Calculated properties

Q: What does B3LYP-D4/C-PCM with 12 explicit outer waters give for the [YF<sub>2</sub>(H<sub>2</sub>O)<sub>6</sub>]⁺ cation in water (triangular dodecahedral, 2S+1 = 1)?
A: The average Y–F bond length is 2.208 Å, the mean bond length ⟨Y–O<sub>w</sub>⟩ is 2.461 Å, the total number of HBs donated to the outer solvating waters is 12 and the number of hydrogen bonds accepted from outer-sphere water molecules is 7.